1. unsupported 8-cation-layer Hf0.5Zr0.5O2 (011) slab cleaved from the monoclinic P21/c phase, hafnium and zirconium occupying alternate planes, 1 HCl added to each face of the 38 Å² cell: one-shot HSE06 on r2SCAN+rVV10 orbitals and geometries (remark: not checked against measurements) surface energy (mean of both faces, relative to the crystal and free HCl at 0 K) 0.41 J/m², energy relative to the bulk monoclinic (P21/c) phase and free HCl at 0 K 121.8 meV per cation, energy change from the bare film (per HCl taken up, negative if favorable) -2.655 eV